DFT results

Calculations on Sn substituting for Si adjacent to an O vacancy in alpha-quartz SiO$_{2}$ (charge -1, spin 1/2, about C1 symmetry, nucleus: O with 2 Si at 1.61 to 1.64 Å, 3.66 Å from the atom with the most spin) with r²SCAN on HSE06 geometries yield a C$_{Q}$(¹⁷O) of -4.91 MHz and a Voronoi spin population of the atom of 0.018 electrons. With r²SCAN on HSE06 geometries, we obtain for Ti on Hf's site in monoclinic HfO2 [P21/c] (charge +1, spin 1/2, about C1 symmetry, nucleus: O with 3 Hf at 2.03 to 2.15 Å, 2.73 Å from the atom with the most spin) a C$_{Q}$(¹⁷O) of 0.95 MHz and a Voronoi spin population of the atom of 0.057 electrons.